Calculated properties

| Crystal | Symmetry | System | Theory | Remark | Result |
|---|---|---|---|---|---|
| CH3-treated Ga dangling bond (N3 back-bonded) near the Si3N4/GaN interface on the polar faces | - | 0.6 Å into the GaN from interface 1, the Ga face, (0001), of GaN against Si3N4 | r2SCAN meta-GGA | one site in one model; shallow levels aren't counted; a lower structure may be missing; the carrier is trapped on other atoms nearby; its depth differs with its charge | thermodynamically stable charge state for EF at the GaN valence band maximum 1 e; stable charge state at the CBM of GaN 0.00 e |
| trivalent Ge center back-bonded to two Ge atoms and one O atom near the Ge(001)/HfO2 interface | - | 0.4 Å into the Ge from interface 2, the lower (001) face of Ge against HfO2, total charge 0, reaction: Ge-H + H2O → Ge-OH + H2 | r2SCAN+rVV10 | one path at one site in one model; an end point may not be fully relaxed; may include a change elsewhere in the stack; the path dips below its start; not checked against measurements | E_rel of the initial state (ref. charge-neutral passivated site alone and free H2O) -0.26 eV |
| a shorted capacitor of polar (Pca21) Hf0.5Zr0.5O2 (001) between Mo(110) electrodes | - | 8 cation planes thick, ordered alloy, bcc Mo strained to fit the film, abrupt single-domain model, polarization counted from cubic fluorite, with Zn in place of all the outermost cations and 1 O removed for each outermost cation at its top interface, polarized away from the top interface, planes counted from the interface that the polarization points away from | r2SCAN+rVV10 | not checked against measurements | local cation–anion polar displacement normal to the interface at cation plane 2 0.45 angstrom; local cation–anion polar displacement normal to the interface at cation plane 3 0.25 angstrom; local cation–anion polar displacement normal to the interface at cation plane 4 0.26 angstrom; local cation–anion polar displacement normal to the interface at cation plane 5 0.26 angstrom; local cation–anion polar displacement normal to the interface at cation plane 6 0.26 angstrom; local cation–anion polar displacement normal to the interface at cation plane 7 0.26 angstrom |
| adsorption system of TaCl5 on hydroxylated In2O3(111) (bixbyite), 3.4 bridging OH nm^-2 | - | coverage 0.56 per nm², intact | r2SCAN+rVV10 | a bond of the surface opens | net Bader charge of the adsorbate -0.40 e; adsorption-induced vacuum level shift 1.25 eV |
| 4H-SiC | - | defect pair of a P-for-Si substitution and a Sc-for-Si substitution, 4H polytype, charge +1, spin 1/2, on the quasi-cubic site of Si and the quasi-cubic site of Si, about C1 symmetry, nucleus: Si with 4 C at 1.86 to 1.90 Å, 1.88 Å from the atom with the most spin | r2SCAN on HSE06 geometries | - | net spin within the atom's Voronoi cell 0.002 electrons |
| amorphous In-Ga-Zn oxide (In:Ga:Zn = 1:3:6) | - | O atom (bonded to 1 In and 2 Ga at 1.83 to 2.10 Å), defect-free, quenched sample 5 | LAK on r2SCAN geometries | such values missed their lab check; a learned potential made the glass | C_Q(¹⁷O) 4.73 MHz |
| bare (111)-oriented palladium surface | - | ordered monolayer of the amine C6H7N (R-NH2 → RNH2*, R = phenyl), 4.36 molecules per nm², 2 per cell | rev-vdW-DF2 | not checked against measurements; r2SCAN+rVV10's magnetism here may be an artefact; not every molecule is bonded to the surface | grafting energy per molecule from the vapour onto the ungrafted surface (favourable when negative) -1.10 eV; ΔE_rxn per unit area (vs uncoated surface + gas, negative if exothermic) -4.8 eV/nm² |
| rhombohedral TiZrPb2O6 | R3m | Re-for-Zr substitution | r2SCAN meta-GGA | the spin is unsure | number of unpaired spins in charge state +3 0.0; number of unpaired spins in charge state +2 1; number of unpaired spins in charge state +1 2; number of unpaired spins in charge state 0 3; number of unpaired spins in charge state -1 2; number of unpaired spins in charge state -2 1 |
| amorphous Ga2O3 | - | O atom (bonded to 3 Ga; 2.63 Å from the defect) at an O vacancy (charge +2; the missing O was bonded to 3 Ga; nearest metals Ga at 2.0 Å, Ga at 2.2 Å, Ga at 2.6 Å, Ga at 3.1 Å and Ga at 3.4 Å) | LAK on r2SCAN geometries | such values missed their lab check; a learned potential made the glass | C_Q(¹⁷O) 5.87 MHz |
| Si(100)-2×1 fully covered by Cl-Si-Si-Cl dimers | - | one impact of a neutral 25 eV F atom, incident along the normal, aimed at a point 0.1 Å from the highest Si atom, on a line that passes 0.75 Å from Cl 1.9 Å above the top and 0.10 Å from Si at the top, slab at 0 K, depths below the host's highest atom, negative above it | r2SCAN molecular dynamics | one trajectory, not a mean | projectile's kinetic energy 0.6 fs into the simulation 25.37 eV; projectile's kinetic energy 4.5 fs into the simulation 25.45 eV; projectile's kinetic energy 8.4 fs into the simulation 25.36 eV; projectile's kinetic energy 12.4 fs into the simulation 22.68 eV; projectile's kinetic energy 16.3 fs into the simulation 12.92 eV; projectile's kinetic energy 17.1 fs into the simulation 12.16 eV |
| Bi-substituted Si3Ge (P-4m2, 0.521% of Si atoms replaced, dopant density 1.9×10²⁰ cm⁻³) | - | ordered alloy, periodic array of neutral dopants, site beside 2 Si and 2 Ge, at the undoped r2SCAN lattice, site symmetry mm2, no spin-orbit coupling | r2SCAN meta-GGA | not checked against measurements; another form is close in energy, and other methods may prefer it | change in VBM energy due to doping, with the host atom cores as reference -0.008 eV; spectral weight PKm(k) of the valence band edge state 99 %; percentage contribution of bismuth to the valence band maximum (VBM) 0.5 %; conduction-band shift ΔEc relative to the undoped crystal, aligned at the host cores -0.017 eV; unfolded spectral weight of the conduction band minimum 99 %; percentage contribution of bismuth to the conduction band minimum (CBM) 0.6 % |
| the reaction Rh(cyclo[CCHCHCHCH])* → Rh* + cyclo[CCHCHCHCH]* on Si-terminated MnP-type RhSi(011) (axes b < a < c) precovered with 15.2 Si per nm² | - | 1.58 nm² cell | harmonic transition-state theory on rev-vdW-DF2 | this method missed its lab check on clean surfaces' barriers; the saddle has no imaginary mode on a rigid slab; the surface itself rearranges | log10 of the site-normalized backward rate constant in s⁻¹ at unit coverages, 300 °C 5.5 |
| OH/H-terminated GaN(10-10) (OH on every top Ga, H on every top N) with 4.1 OH nm⁻² exchanged for Cl | - | reaction OH(surface) + 1/2 Cl2(g) → Cl(surface) + 1/2 O2(g) + 1/2 H2(g), 0.99 nm² cell | r2SCAN+rVV10 | not checked against measurements | average reaction energy from zero to this coverage 1.03 eV |
| (101) face of α-cristobalite SiO2 carrying 2.4 OTMS and 2.4 OH per nm² | - | recoil ejection of OH from the surface, kick along the outward normal to the group OH as a whole, which has 1 O-Si bond to the surface and whose O lies 4.38 Å below the highest atom, 1.63 nm² cell at 0 K, one trajectory after a recoil of 7.402 eV | r2SCAN molecular dynamics | - | kinetic energy of the OH centre-of-mass motion normal to the surface after 87.02 fs 0.49 eV; kinetic energy of the OH centre-of-mass motion normal to the surface after 109.52 fs 0.46 eV; kinetic energy of the OH centre-of-mass motion normal to the surface after 130.52 fs 0.45 eV; kinetic energy of the OH centre-of-mass motion normal to the surface after 153.02 fs 0.44 eV; kinetic energy of the OH centre-of-mass motion normal to the surface after 175.52 fs 0.43 eV; kinetic energy of the OH centre-of-mass motion normal to the surface after 198.02 fs 0.42 eV |
| 2H-MoS2 | P63/mmc | N on S's site next to Se on S's site, 2H polytype, at the measured lattice, charge 0, C1 symmetry, local vibrational mode: the 2nd highest of 4 | r2SCAN meta-GGA | - | proportion of the vibrational mode's kinetic energy localised on the nitrogen of the defect 0.92; mode KE fraction on one Mo (2.00 Å from defect N) 0.02; mode KE fraction on one Mo (2.01 Å from defect N) 0.02; angle between the c axis and the displacement of the defect N atom 86 deg |
| antipolar Pbca HfO2 with a cation-site Ca fraction of 3.12% and O-site vacancy fractions of 1.56% compensating plus 3.12% uncompensated | - | stress-free, one quasi-random Hf31CaO61 cell | HSE06 on r2SCAN+rVV10 geometries | not checked against measurements | calculated band-gap energy (counting any defect levels) 2.45 eV |
| (110) surface of germanium with every outermost atom terminated by a single hydrogen atom | - | etch step (*Ge)(*GeH)2GeCl + Cl2(g) → (*Ge)(*GeH)GeCl2 + *GeHCl (Cl2 breaking the Ge-Ge chain bond), 1.36 nm² cell | RPBE//r2SCAN+rVV10 | not checked against measurements | reaction energy E_rxn of product formation at the best site located, referenced to infinitely separated reactants -0.10 eV |
| gaseous ZnEt(NiPr2) | - | name: (diisopropylamido)(ethyl)zinc | G0W0@ωB97X-D3(BJ)//ωB97X-D3(BJ) | not checked against measurements | negative of the energy of occupied level 14 relative to vacuum, counted from the highest, degenerate levels grouped 15.1 eV; negative of the energy of occupied level 15 relative to vacuum, counted from the highest, degenerate levels grouped 15.5 eV; negative of the energy of occupied level 16 relative to vacuum, counted from the highest, degenerate levels grouped 15.8 eV; negative of the energy of occupied level 17 relative to vacuum, counted from the highest, degenerate levels grouped 16.3 eV; negative of the energy of occupied level 18 relative to vacuum, counted from the highest, degenerate levels grouped 16.3 eV; negative of the energy of occupied level 19 relative to vacuum, counted from the highest, degenerate levels grouped 16.6 eV |
| hexagonal La2O3 | P-3m1 | Be-for-La substitution, in the growth that favours it most, with chemical potentials relative to the elements of -4.85 eV for Be and -7.53 eV for La | r2SCAN with HSE06 band edges | not checked against measurements | formation energy at the VBM for charge state +2 0.66 eV; formation energy at the VBM for charge state +1 1.52 eV; formation energy at the VBM for charge state -1 4.12 eV; ΔHf (EF = E_VBM + Eg/2) 1.48 eV |
| Sn-doped polar orthorhombic ZrO2 (Pca2₁) with Sn on 6.25% of cation sites | - | (111) film at +2% biaxial strain, one quasi-random Zr30Sn2O64 cell, uniform polarization reversal with the polar and spacer layers swapping roles | GGA-PBEsol | not checked against measurements; another path to the same state is lower | polarization reversal barrier 58.8 meV per formula unit |
| a single O adatom on Ni(100) | - | - | r2SCAN+rVV10 | not checked against measurements | adatom binding energy relative to the free atom (negative = bound) -5.891 eV |
| zinc-blende GaAs | F-43m | interstitial Ta, in its lowest form at each charge | HSE06 hybrid DFT | - | relaxation volume ΔV_rel of the 0 charge state 12.1 Å³; rate of change of formation energy with (001) in-plane biaxial tensile strain at charge 0 -63 meV/%; strain derivative of the defect formation energy for uniaxial stress along [110] (tensile strain positive), charge state 0, minimum over defect orientations -47 meV/%; highest slope of formation energy vs. tensile strain among defect orientations, uniaxial stress along [110], charge 0 -14 meV/% |
| surface reaction Ru(CO)5(ads) + O(ads) → Ru(CO)4(ads) + CO2(ads) on Ru(0001) | - | - | RPBE//rev-vdW-DF2 | a ligand is bound by another atom than usual; the barrier may be far too high, as the path may not begin at the reactant's lowest pose; the path's real top is probably higher; only an estimate, as no saddle converged | activation energy relative to the separately adsorbed reactants 1.25 eV |
| InGaZnO4 quenched into the amorphous state at 3 K ps⁻¹ | - | Ga atom (neighbours O at 1.83, 1.86, 1.88 and 1.91 Å; nearest metal Ga at 2.84 Å; 2.13 Å from the defect) at an O vacancy (charge +2; the missing O was bonded to 1 Ga and 2 Zn; nearest metals Zn at 2.1 Å, Ga at 2.1 Å, Zn at 2.9 Å, In at 2.9 Å and Ga at 3.1 Å) | r2SCAN ΔSCF | not checked against measurements; a learned potential made the glass; includes a lasting rearrangement of the glass; without the cell's charged background, about 0.2 eV higher per unit of positive charge | ΔEB(Ga 2p) with respect to the pristine-film Ga average 0.47 eV |
| cubic ordered Mg0.25Zn0.75Se | P-43m | Al-for-Mg substitution, an ordered alloy | HSE06 hybrid DFT | - | Al–Se nearest-neighbour bond length for charge +1 2.41 angstrom; Δr(Al) from the lattice site, q = +1 0.00 angstrom |
| cubic Y2O3 | Ia-3 | vacancy of Y, on the Y site with 6 O neighbours at a mean 2.28 Å, net spin 1 μB at charge 0 and 0 μB at charge -1 | HISS | one charge is never the lowest (negative U); the host also self-traps holes; from an extrapolated curve; such barriers missed their lab check, and real ones can be far lower | hole capture barrier Eb (classical, CCD, initial charge state q = -1) 0.12 eV |
| aqueous cleavage of the Si-As bond of SiH2(OH)-AsH2 (a cluster model of arsenic-doped silicon) by water (helped by H3PO4) | - | 3 further explicit waters, etchant at 1 mol/L, direct path with no adduct | LC-ωPBE-D3(BJ)/SMD//B3LYP-D4 | this method missed its lab check | Gibbs energy of activation at 25 °C taken as the largest increase from the reactants or any preceding minimum 67.6 kJ mol⁻¹; log10 of the pseudo-first-order Eyring rate constant per bond in s⁻¹ at 25 °C and 1 mol/L etchant 1.0 |
| the gas-phase abstraction RhH(PF3)4 + OH → Rh(PF3)4 + H2O | - | - | PBE0-D3(BJ) on a saddle from the learned potential OrbMol-v2 | not checked against measurements; DFT didn't confirm this saddle | electronic energy of the doublet transition state relative to the separated reactants -1.3 kJ mol⁻¹ |
| near-interfacial nitrogen vacancy in the HfO2/GaN(0001) system | - | 3.5 Å into the GaN from interface 2, the N face, (000-1), of GaN against HfO2, at a site bonded to 4 Ga, Fermi level at the VBM of GaN, against N2 molecules | HISS | one site in one model; not checked against measurements | ΔEf, charge state +3 -1.80 eV; ΔEf, charge state +2 -0.52 eV; ΔEf, charge state +1 0.64 eV; ΔEf, charge state 0 4.50 eV; ΔEf, charge state -1 8.05 eV |
| orthorhombic ZrSi2 | Cmcm | Bi impurity, rich limits set by the pure elements or spontaneous vacancies, ignoring other compounds | PBEsol on r2SCAN geometries | the same calculation in r2SCAN missed its lab check | equilibrium activation energy for diffusion by the Si vacancy mechanism, relative to its most stable site (Zr-rich limit) 0.60 eV; activation energy for Si-vacancy-mediated diffusion at equilibrium under Si-rich conditions, referenced to the most stable site 1.74 eV |
| O_i near the m-HfO2(001)/a-SiO2 interface | - | 0.1 Å into the monoclinic HfO2 from interface 1, bonded to 1 O at charge +2, bonded to 2 Si at charge -2 | HISS | one site in one model; includes a wider rearrangement of the stack; not converged with the cell's size; its depth differs with its charge; the same calculation in HSE06 missed its lab check | thermodynamic transition level ε(-1/-2) referenced to the valence band maximum of monoclinic HfO2 2.78 eV |
| the fourth intermediate in the aqueous cleavage of the Si-N bond of SiF3-N(SiH3)2 (a cluster model of silicon nitride) by water | - | 2 further explicit waters, in pure water, associative path; at this point: adduct | B3LYP-D4/C-PCM | - | internuclear distance of the scissile Si–N bond to the leaving group 1.968 angstrom; length of the new Si-O bond 1.656 angstrom; ∠(new ligand–central atom–leaving group) 87 deg |